Computed values

β-Si3N4 (0001) with surface densities of 6.0 F and 6.0 NH per square nanometre, one impact of a neutral 25 eV Ar atom, incident along the normal, on a line that passes 0.15 Å from H 0.7 Å above the top and 0.52 Å from N 0.2 Å below the top, slab at 0 K by RPBE molecular dynamics (remark: not checked against measurements; one trajectory, not a mean) → number of the slab's bonds left broken (between the atoms that remain, after relaxing) 1, number of new bonds in the slab (between the atoms that remain, after relaxing) 1
initially bare Si(100), with buckled dimers (p(2×2)), after adding 13.5 F per nm², one impact of a neutral 25 eV H atom, incident along the normal, aimed at a point 0.1 Å from the highest Si atom, on a line that passes 1.30 Å from F 0.8 Å above the top and 1.50 Å from F 0.6 Å above the top, slab at 0 K by r²SCAN molecular dynamics (remark: not checked against measurements; the pseudopotentials make the closest collision's repulsion too low; one trajectory, not a mean) → number of the slab's bonds left broken 0.00